Calculated properties

crystal  symmetry  case  functional  remark  magnetic moment [μB per atom]
Ru₂CoNi  No. 123  -  PBE  -  0.5
RbNiFeF6  C2/c  -  r²SCAN  -  0.0
TiCuSb  No. 194  on the lattice of TiCuBi  PBEsol  -  0.3
RuVO₄  No. 65  on the lattice of RuNbO4  PBEsol  doubtful: the run may have ended in a false, metastable or unconverged electronic or spin state  0.0
CsVBr₃  No. 194  +3% biaxial strain in the (10-10) plane  HSE06+D3(BJ)  not the ground state  0.6
Mn2Fe3Co3  Pmm2  -  PBEsol  doubtful  0.3
cubic perovskite NdNiO₃  -  at 3 GPa  PBEsol  -  0.5
CdMnSe₂  No. 6  +2% biaxial strain in the (100) plane  mBJ  -  0.0
Cs2TlMnF6  Fm-3m  -  PBE  -  0.4
NaLaFeTaO₆  No. 216  at 6 GPa  PBEsol+U  -  0.5
PbCr2SiO6  P4mm  -  LDA  -  0.4
FePtPd₆  No. 123  on the lattice of FePtNi6  PBE  -  0.5